Computed values

Formula; Space group; Case; Functional; Remark; Calculated band gap Eg [eV]; experiment
ordered Sc0.75In0.25N; I4/mmm; -; LDA; -; 0.47; -
Ti2CrN3; C2/m; +4.5% shear strain between [010] and [001]; PBEsol; -; 0.00; -
Al2O3; R3m; +1.6% uniaxial strain along [0001]; GW (G₀W₀@PBE); -; 6.31; unstrained Al2O3 (α, R-3c): band gap 8.8 eV (300 K)
CuAu-ordered Ga2AsP; P-4m2; -4.5% biaxial strain in the (001) plane, other dimensions held; PBE0@PBE; -; 2.07; unstrained GaP0.5As0.5 (alloy, F-43m): band gap 2.05 eV
SnBiGaSe4; -; freestanding sheet; LDA; -; 0.28; -
tetragonal tungstic oxide; P4/nmm; -; GW (G₀W₀@PBE); -; 1.12; WO3 (P21/c): band gap 2.76 eV
K2Na2H4SeS3; Cm; +4.5% shear strain between [100] and [010]; HSE03; -; 3.71; -
ScCdInC2; P-4m2; on the lattice of ScZnInC2; optB88-vdW; doubtful: the gap is so narrow that the bands may be crossed or inverted; 0.14; -
Sr2TiN2Br2; I4/mmm; -; r2SCANh; -; 0.89; -
Zn2SbI; P3m1; on the lattice of Zn2AsI; r2SCANh; -; 0.20; -
AgLiCl2; R-3m; +1% uniaxial strain along [0001], other dimensions held; HSE06@PBE; -; 4.12; -
Ge2SiN4; Cc; -1.5% biaxial strain in the (010) plane; PBE; -; 2.67; -
ordered In0.75Ga0.25S; Cmmm; on the lattice of In3GaSe4; PBEsol; -; 0.00; -
GeHfO4; Cmmm; -; GW (G₀W₀@PBEsol); -; 3.20; -
In2SbBi; P4mm; +2.4% biaxial strain in the (110) plane; revPBE+D3(BJ); -; 0.00; -
ordered Si0.5Ge0.25Sn0.25; P-4m2; +2.4% biaxial strain in the (001) plane, other dimensions held; PBEsol; doubtful: so small a gap may close between the k-points; 0.04; -